Simulation summary

[r2SCAN+rVV10] clean Rh(111), band of the C-H stretch of CH3 bonded to N (the lower in wavenumber of 2 such; 2 modes per cell) at the reacting site after the step SiMe3(NMe2) → SiMe3* + NMe2*, 1.0 nm² cell (remark: such values missed their lab check in r2SCAN+rVV10; the product may have lower forms): intensity-weighted harmonic frequency ΣI_iω_i/ΣI_i = 2832 cm-1, anharmonic frequency (Morse estimate) = 2670 cm-1, harmonic band position after H → D exchange = 2055 cm-1
[r2SCAN on HSE06 geometries] wurtzite zinc oxide, nearest-neighbor Cu_Zn–S_O pair, charge +2, spin 1/2, about C1 symmetry, nucleus: O with 4 Zn at 1.94 to 1.98 Å, 4.84 Å from the atom with the most spin: ¹⁷O quadrupolar coupling constant CQ = 0.81 MHz, integrated spin magnetization in the atom's Voronoi volume = 0.017 electrons
[r²SCAN] B substituting for Si at the Σ3 (112)[1-10] symmetric tilt grain boundary in diamond-cubic Si, substituting on the most compressed Si site, charge 0, one solute atom per 1.45 nm² (remark: not checked against measurements; its zero is rough, as the thin grains aren't like the bulk; a carrier is delocalized, so it depends on the cell's size): dopant or impurity segregation energy, bulk Si substitutional site as zero (negative if trapped) = -0.21 eV
[r2SCAN+rVV10] single K atom on free-standing monolayer 1H-MoTe₂ with a single Mo vacancy, where it lands, in a periodic sheet of 62 atoms: E_HOMO − E_vac (atom side) = -3.91 eV, lowest unoccupied level relative to vacuum on the atom side = -3.36 eV
[r2SCAN+rVV10] a-Nb₂O₅, one N2 molecule, at one cell's bottleneck, in a ring of 7 Nb and 7 O atoms, centred 2 Å from the nearest atom of the undisturbed glass, closest contact N to O 2.38 Å, at the transition state (remark: a learned potential made the glass; bonds of the glass change; a lower path may be missing): highest harmonic vibrational wavenumber of the guest in the rigid glass = 2450 cm-1, 2nd highest harmonic frequency of the guest (host atoms fixed) = 340 cm-1, harmonic wavenumber ν̃ of the 3rd highest guest mode in a rigid glass matrix = 310 cm-1, 4th highest harmonic frequency from the guest-only partial Hessian = 220 cm-1, 5th highest harmonic frequency from the guest-only partial Hessian = 170 cm-1
[r²SCAN] Cl substituting for Cu at the coincidence interface of Al-terminated θ-CuAl2(001) with Ta-terminated WC-type TaN(0001), substituting for Cu 3.1 Å from the interface plane, one solute atom per 1.08 nm², matched at 3:15 surface cells, rotated by 15°, TaN strained by 0.1% and -3.7% (remark: not checked against measurements; an idealized interface, with no sites tried inside the TaN; the solute relaxes over 1 Å off that site): segregation energy from its most stable form, off the lattice sites beside an empty Cu site, in bulk CuAl2 (negative if bound) = -0.59 eV
[r2SCAN-D4/SMD//B3LYP-D4] aqueous oxidation of the Si-Si bond of Si(OH)3-SiH2PH2 (a cluster model of phosphorus-doped silicon) by peracetic acid, 3 further explicit waters, etchant at 1 mol/L, multistep oxidation (remark: this method missed its lab check; the change with temperature is unreliable): log₁₀(k_TST/s⁻¹) per bond (80 °C, [etchant] = 1 M) = 1.1
[ωB97M-V/C-PCM//B3LYP-D4] aqueous-phase reaction of HF plus H₃O⁺ with the aluminum silicate model cluster Al(OH)₂(H₂O)–OSi(OH)₃ that breaks the Al–O bond, 3 further explicit waters, etchant at 1 mol/L, its parts already together, a path on which the metal first binds the new group (remark: this method missed its lab check; includes the metal's uptake of water; the metal may hold too few waters; forms with a further bridge, which can be much lower, were left out): relative Gibbs energy of the post-reaction complex (25 °C, separated reactants as zero) = -89.8 kJ mol⁻¹
[HSE06 (partly with r2SCAN force constants) + T-matrix and Boltzmann transport] argutite (germanium dioxide), W_Ge defect, charge +1, 1 unpaired electron, no free-carrier scattering, 1e20 defects/cm³, averaged over directions (remark: the same calculation in r2SCAN missed its lab check on dopants that give free carriers; the defect's scattering is probably a little low; leaves out scattering by the defect's spin or reorientation): κL (300 K, defect IFC perturbation only) = 49.0 W m-1 K-1
[PBE0-D3(BJ)/SMD//B3LYP-D4 with no outer waters] aqueous [As(C₃H₂O₄)(OH)₄]⁻ + C₃H₄O₄ ⇌ [As(C₃H₃O₄)₂(OH)₄]⁻, ligand, in any protonation state: malonate (remark: not checked against measurements, and ωB97M-V/SMD's mean absolute error on binding constants is 9.3 log units): base-10 logarithm of the equilibrium constant at 25 °C = -4.0
[rev-vdW-DF2] AbC CbA-stacked ZrSSe/SnSe₂ heterobilayer with ZrSSe on top, ordered Se-Zr-S from the bottom, sites lettered from the bottom, anions in capitals, strained to a common lattice (remark: not checked against measurements; sensitive to the choice of valence shells): total energy relative to the AbC AcB stacking = 65.89 meV per unit cell, spacing of the atomic planes bounding the van der Waals gap = 3.622 Å
[r2SCAN on HSE06 geometries] theta-alumina, nearest-neighbor Mg_Al–V_Al pair, charge -1, spin 3/2, on the Al site with 4 O at a mean 1.77 Å and the Al site with 6 O at a mean 1.93 Å, about Cs symmetry, nucleus: O with 3 Al at 1.93 to 1.97 Å, 8.94 Å from the atom with the most spin (remark: the ground state is unsure; in a test radical the isotropic part was over 25% off the all-electron value): ¹⁷O Fermi contact term = -33.3 MHz, axial component of the ¹⁷O hyperfine tensor, (A∥ − A_iso)/2 = -38.2 MHz